First-principles data

Formula  Symmetry  Case  Functional  Remark  Result  lab value
InOSr$_{3}$  Pm-3m  -  HSE12s+SOC  -  density of states within about 0.2 eV of the Fermi energy 0.711 states/eV per atom  -
LiP$_{3}$Si$_{2}$  Imm2  -  HSE  -  average volume per atom 19 Å³/atom  -
TiGe  P-6m2  on the lattice of SnGe  rev-vdW-DF2+SOC  -  total magnetic moment per atom 0.3 μB per atom  -
CaRuCu2  R3m  -  r²SCAN  without LO-TO splitting  top zone-centre optical mode 261 1/cm  -
AlMnMo  P4/nmm  -  HSE12  -  min. optical phonon freq. at Γ (imag. as negative) 126.9 1/cm  -
Al$_{2}$BaSe$_{4}$  Ama2  -  r²SCAN  -  crystal density 3.964 g/cm³; mean nearest-neighbour distance 2.509 Å; a 11.02 Å; b-axis length 11.64 Å; c lattice constant 6.627 Å; average Se-site bond length (2 nearest neighbors) 2.387 Å  Al2BaSe4 (P4/nnc): density 4.18 g/cm³ (directly measured density)
tetragonal YNbO4  I41/a  -  r²SCAN  -  low-frequency dielectric constant 19  -
S$_{6}$Se$_{2}$SnTiZr$_{2}$  Cm  -  rVV10  -  calculated energy band gap 0.0 eV  -
2H-SnS2  P-3m1  -4.5% biaxial strain in the (0001) plane  PET-MAD-S 1.6+D3(BJ) (machine-learned potential)  -  strain energy 52.63 meV atom⁻¹; half-trace of the in-plane stress tensor (compression negative) -8.747 GPa  -
hcp Ni  P63/mmc  +4.5% shear strain between [1-100] and [11-20]  ADP (force field)  -  strain energy 5.285 meV atom⁻¹; shear stress τ 3.422 GPa  -
In2BiSbS6  Pmn21  +1.5% biaxial strain in the (100) plane  r²SCAN  -  average volume per atom 25 Å³/atom  -
ZrPb2  Cmcm  -  DFT-LDA  -  calculated energy band gap 0.0 eV  -
ordered AlAs$_{0.5}$Sb$_{0.5}$  P-4m2  -  LDA (VWN)  -  average electron effective mass 0.11 m₀  -
F$_{2}$Se$_{2}$Sr$_{2}$Zn  P-4m2  -  r²SCAN  -  average volume per atom 21 Å³/atom  -
ordered In$_{0.25}$Al$_{0.75}$As$_{0.25}$Sb$_{0.75}$  Cm  -  HSE  -  shortest As–neighbor distance in the first coordination shell 2.484 Å; maximum distance from As to its first-shell neighbors 2.568 Å  -
Cu$_{3}$S$_{2}$TaTe$_{2}$  Cmm2  -1.5% uniaxial strain along [010]  HSE  -  calculated lowest direct band-gap energy E$_{dir}$ 2.384 eV  -
Pd2InF8  C2/m  +1% uniaxial strain along [010], other dimensions held  DFT-LDA  -  calculated energy band gap 0.0 eV  -
BaP$_{3}$  C2/m  +2% biaxial strain in the (100) plane  r²SCAN  -  strain energy 5.113 meV atom⁻¹; half-trace of the in-plane stress tensor (compression negative) 1.654 GPa  -
AlPt$_{2}$SrTi  I-4m2  -  GGA-PBEsol  -  elastic stiffness constant C$_{33}$ 165.5 GPa; elastic stiffness constant C$_{44}$ 36.07 GPa; Drude plasma energy ħω_p averaged over directions 2.926 eV; unscreened plasma energy in the basal plane 3.233 eV; c-axis Drude plasma frequency 2.186 eV; direction-averaged ρλ 15.04 10⁻¹⁶ Ω m²  -
AgMg$_{2}$Pd  Fm-3m  -  DFT-LDA  -  density of states within about 0.2 eV of the Fermi energy 0.319 states/eV per atom; avg. Fermi velocity v$_{F}$ 11.02 10⁵ m/s  -
Ti2RuRh  Fm-3m  -  GGA-PBEsol  -  average volume per atom 14 Å³/atom  -
Mg$_{5}$Zr  P2/m  -  MACE-MPA-0 (machine-learned potential)  -  average volume per atom 22 Å³/atom  -
InAlBAs3  Cm  -  GGA-PBEsol  -  bulk modulus K 78 GPa  -
As$_{2}$Au$_{3}$KNa$_{2}$  R-3m  -  PET-OMAD-S (machine-learned potential)  -  bulk modulus K 33 GPa  -
PbSe$_{5}$Sr$_{4}$  I4/m  on the lattice of Sr4PbS5  HISS  -  calculated lowest direct band-gap energy E$_{dir}$ 2.839 eV  -
cubic CaF$_{6}$Zr  -  -  PET-MAD-S 1.6 (machine-learned potential)  -  formation energy per atom -4.1 eV/atom  -
Al$_{3}$Ba$_{4}$Ga$_{4}$Si  I-42m  -  PBEsol+D3(BJ)  doubtful: it includes the strain energy of another functional's geometry  formation energy per atom -0.4 eV/atom  -
BaBrH$_{3}$Sr  C2/m  -  optPBE-vdW  -  average volume per atom 20 Å³/atom  -
CN$_{5}$Nb$_{6}$  P-3m1  -  GGA-PBEsol  -  elastic stiffness constant C$_{33}$ 474.0 GPa; elastic stiffness constant C$_{44}$ 214.3 GPa; Poisson's ratio (Hill) 0.288; speed of sound (longitudinal, polycrystalline) 8.039 km/s; polycrystalline shear wave velocity 4.384 km/s; Debye temperature (elastic) 662.6 K  -
HgIn2Se2  R-3m  -  mBEEF  -  average electron effective mass 0.21 m₀  -
BaPt2Zn2  I4/mmm  +3.38% shear strain between [100] and [001]  r²SCAN  without LO-TO splitting  top zone-centre optical mode 171 1/cm  -
Ag$_{2}$AuMnS$_{4}$  I-42m  -  TM  -  total magnetic moment per atom 0.3 μB per atom  -